First-principles data

We ran TM on monoclinic Nb<sub>2</sub>AsP (space group C2, no. 5) (remark: doubtful) and found that its computed energy of the lowest unoccupied state relative to the highest occupied state is 0.098 eV.
When a Ge-on-C substitution (GeC) in tetragonal Al<sub>2</sub>CS (space group P-4m2, no. 115) (1 of 8 replaced) is calculated with HSE06, the computed energy of the lowest unoccupied state relative to the highest occupied state is 0.499 eV.
We ran GGA-PBEsol on neutral antisite Ni on the U sublattice (NiU) in beta-UNiO<sub>4</sub> (24-atom host supercell) (remark: doubtful: the moment doesn't fit the electron count, so bands are partly filled on this k-mesh) and found that its computed energy of the lowest unoccupied state relative to the highest occupied state is 0.000 eV.
When orthorhombic Ba<sub>3</sub>SnO (space group Imma, no. 74) is calculated with HSE03, the computed energy of the lowest unoccupied state relative to the highest occupied state is 0.000 eV.